Computed values

With GGA-PBEsol, we obtain for ScPdSn (space group P-62c) (DFT-r2SCAN optimised crystal structure) a ρλ along the a axis at constant λ of 74.1 ×10⁻¹⁶ Ω m², a resistivity–mean free path product for transport along c, constant-λ approximation of 20.7 ×10⁻¹⁶ Ω m² and a product of bulk resistivity and electron mean free path ρ0λ (constant λ, conductivity averaged over directions) of 39.9 ×10⁻¹⁶ Ω m². With LAK, we obtain for Ca3TlN (space group Pm-3m) (DFT-r2SCAN optimised crystal structure) a ρλ at constant λ of 17.1 ×10⁻¹⁶ Ω m². Calculations on Pd5Ga3 (space group Pbam) (r2SCAN cell and atomic positions, with b > a > c) with LAK yield a ρλ along the a axis at constant λ of 19.3 ×10⁻¹⁶ Ω m², a ρλ along the b axis at constant λ of 20.0 ×10⁻¹⁶ Ω m², a resistivity–mean free path product for transport along c, constant-λ approximation of 14.4 ×10⁻¹⁶ Ω m² and a product of bulk resistivity and electron mean free path ρ0λ (constant λ, conductivity averaged over directions) of 17.5 ×10⁻¹⁶ Ω m². Calculations on Ta2OsB2 (space group P4/mnc) (r2SCAN structure) with HSE yield a ρλ along the a axis at constant λ of 19.1 ×10⁻¹⁶ Ω m², a resistivity–mean free path product for transport along c, constant-λ approximation of 17.0 ×10⁻¹⁶ Ω m² and a product of bulk resistivity and electron mean free path ρ0λ (constant λ, conductivity averaged over directions) of 18.4 ×10⁻¹⁶ Ω m². With LAK, we obtain for BaRh2B2 (space group I4/mmm) (r2SCAN structure) a ρλ along the a axis at constant λ of 23.3 ×10⁻¹⁶ Ω m², a resistivity–mean free path product for transport along c, constant-λ approximation of 48.0 ×10⁻¹⁶ Ω m² and a product of bulk resistivity and electron mean free path ρ0λ (constant λ, conductivity averaged over directions) of 28.1 ×10⁻¹⁶ Ω m². Calculations on Hf3AlN (space group Cmcm) (r2SCAN structure, axes a < c < b) with GGA-PBEsol yield a ρλ along the a axis at constant λ of 8.42 ×10⁻¹⁶ Ω m², a ρλ along the b axis at constant λ of 50.7 ×10⁻¹⁶ Ω m², a resistivity–mean free path product for transport along c, constant-λ approximation of 17.0 ×10⁻¹⁶ Ω m² and a product of bulk resistivity and electron mean free path ρ0λ (constant λ, conductivity averaged over directions) of 15.2 ×10⁻¹⁶ Ω m². Calculations on W2B (space group I4/mcm) (r2SCAN structure) with GGA-PBEsol (remark: the lattice has imaginary phonons at 295 K in one or more functionals) yield a ρλ along the a axis at constant λ of 8.59 ×10⁻¹⁶ Ω m², a resistivity–mean free path product for transport along c, constant-λ approximation of 6.90 ×10⁻¹⁶ Ω m² and a product of bulk resistivity and electron mean free path ρ0λ (constant λ, conductivity averaged over directions) of 7.94 ×10⁻¹⁶ Ω m². With GGA-PBEsol, we obtain for NbNiB2 (space group Pnma) (after r2SCAN structural relaxation, unit cell with b < a < c) a ρλ along the a axis at constant λ of 15.4 ×10⁻¹⁶ Ω m², a ρλ along the b axis at constant λ of 19.9 ×10⁻¹⁶ Ω m², a resistivity–mean free path product for transport along c, constant-λ approximation of 45.1 ×10⁻¹⁶ Ω m² and a product of bulk resistivity and electron mean free path ρ0λ (constant λ, conductivity averaged over directions) of 21.8 ×10⁻¹⁶ Ω m². Calculations on ScNi (space group Pm-3m) with TASK (remark: not checked against measurements) yield a ρλ at constant λ of 7.18 ×10⁻¹⁶ Ω m². Calculations on LaTe3 (space group Cmcm) (geometry optimized at the r²SCAN level, axis convention a < c < b) with r²SCAN (remark: without dispersion, so weakly bound layers or chains may lie too far apart) yield a ρλ along the a axis at constant λ of 14.8 ×10⁻¹⁶ Ω m², a ρλ along the b axis at constant λ of 3330 ×10⁻¹⁶ Ω m², a resistivity–mean free path product for transport along c, constant-λ approximation of 14.8 ×10⁻¹⁶ Ω m² and a product of bulk resistivity and electron mean free path ρ0λ (constant λ, conductivity averaged over directions) of 22.2 ×10⁻¹⁶ Ω m². Calculations on LaZn4 (space group Cmcm) (r2SCAN cell and atomic positions, with b > a > c) with r²SCAN yield a ρλ along the a axis at constant λ of 19.5 ×10⁻¹⁶ Ω m², a ρλ along the b axis at constant λ of 19.0 ×10⁻¹⁶ Ω m², a resistivity–mean free path product for transport along c, constant-λ approximation of 14.0 ×10⁻¹⁶ Ω m² and a product of bulk resistivity and electron mean free path ρ0λ (constant λ, conductivity averaged over directions) of 17.1 ×10⁻¹⁶ Ω m². With HSE, we obtain for Lu4NiGa12 (space group Im-3m) (r2SCAN structure) a ρλ at constant λ of 32.8 ×10⁻¹⁶ Ω m². With GGA-PBEsol, we obtain for HfSiTe (space group P4/nmm) (DFT-r2SCAN optimised crystal structure) (remark: without dispersion, so weakly bound layers or chains may lie too far apart) a ρλ along the a axis at constant λ of 19.7 ×10⁻¹⁶ Ω m², a resistivity–mean free path product for transport along c, constant-λ approximation of 223 ×10⁻¹⁶ Ω m² and a product of bulk resistivity and electron mean free path ρ0λ (constant λ, conductivity averaged over directions) of 28.3 ×10⁻¹⁶ Ω m². Calculations on B2 ScCu (space group Pm-3m) (r2SCAN structure) with r²SCAN yield a ρλ at constant λ of 9.32 ×10⁻¹⁶ Ω m². With GGA-PBEsol, we obtain for shandite-type Rh3Pb2S2 (DFT-r2SCAN optimised crystal structure) a ρλ along the a axis at constant λ of 20.9 ×10⁻¹⁶ Ω m², a resistivity–mean free path product for transport along c, constant-λ approximation of 22.6 ×10⁻¹⁶ Ω m² and a product of bulk resistivity and electron mean free path ρ0λ (constant λ, conductivity averaged over directions) of 21.4 ×10⁻¹⁶ Ω m². With r²SCAN, we obtain for C49 ZrSi2 (remark: not checked against measurements) a ρλ along the a axis at constant λ of 22.0 ×10⁻¹⁶ Ω m², a ρλ along the b axis at constant λ of 41.1 ×10⁻¹⁶ Ω m², a resistivity–mean free path product for transport along c, constant-λ approximation of 18.3 ×10⁻¹⁶ Ω m² and a direction-averaged ρ₀λ product (constant mean free path approximation) of 24.1 ×10⁻¹⁶ Ω m². With LAK, we obtain for C14 Laves phase ZrRu2 (DFT-r2SCAN optimised crystal structure) a ρλ along the a axis at constant λ of 17.0 ×10⁻¹⁶ Ω m², a resistivity–mean free path product for transport along c, constant-λ approximation of 12.0 ×10⁻¹⁶ Ω m² and a product of bulk resistivity and electron mean free path ρ0λ (constant λ, conductivity averaged over directions) of 14.9 ×10⁻¹⁶ Ω m². With GGA-PBEsol, we obtain for MgAgSb (space group F-43m) (r2SCAN structure) (remark: without dispersion, so weakly bound layers or chains may lie too far apart) a ρλ at constant λ of 36.7 ×10⁻¹⁶ Ω m². With r²SCAN + SOC, we obtain for LuB2C2 (space group P4/mbm) (DFT-r2SCAN optimised crystal structure) a ρλ along the a axis at constant λ of 15.8 ×10⁻¹⁶ Ω m², a resistivity–mean free path product for transport along c, constant-λ approximation of 14.4 ×10⁻¹⁶ Ω m² and a product of bulk resistivity and electron mean free path ρ0λ (constant λ, conductivity averaged over directions) of 15.3 ×10⁻¹⁶ Ω m². Calculations on TiIrSi (space group Pnma) (after r2SCAN structural relaxation, unit cell with b < a < c) with LAK yield a ρλ along the a axis at constant λ of 23.5 ×10⁻¹⁶ Ω m², a ρλ along the b axis at constant λ of 16.9 ×10⁻¹⁶ Ω m², a resistivity–mean free path product for transport along c, constant-λ approximation of 15.2 ×10⁻¹⁶ Ω m² and a product of bulk resistivity and electron mean free path ρ0λ (constant λ, conductivity averaged over directions) of 17.9 ×10⁻¹⁶ Ω m². Calculations on hexagonal Laves phase ZrOs2 (DFT-r2SCAN optimised crystal structure) with LAK yield a ρλ along the a axis at constant λ of 20.2 ×10⁻¹⁶ Ω m², a resistivity–mean free path product for transport along c, constant-λ approximation of 11.0 ×10⁻¹⁶ Ω m² and a product of bulk resistivity and electron mean free path ρ0λ (constant λ, conductivity averaged over directions) of 15.8 ×10⁻¹⁶ Ω m². With r²SCAN + SOC, we obtain for BaPt2Ga2 (space group P2_1/c) (r²SCAN geometry, b < c < a setting) a product of bulk resistivity and electron mean free path ρ0λ (constant λ, conductivity averaged over directions) of 36.5 ×10⁻¹⁶ Ω m². Calculations on La2Zn17 (space group R-3m) (DFT-r2SCAN optimised crystal structure) with r²SCAN yield a ρλ along the a axis at constant λ of 22.0 ×10⁻¹⁶ Ω m², a resistivity–mean free path product for transport along c, constant-λ approximation of 21.1 ×10⁻¹⁶ Ω m² and a product of bulk resistivity and electron mean free path ρ0λ (constant λ, conductivity averaged over directions) of 21.7 ×10⁻¹⁶ Ω m². With LAK, we obtain for B2 LaTl (DFT-r2SCAN optimised crystal structure) a ρλ at constant λ of 25.8 ×10⁻¹⁶ Ω m².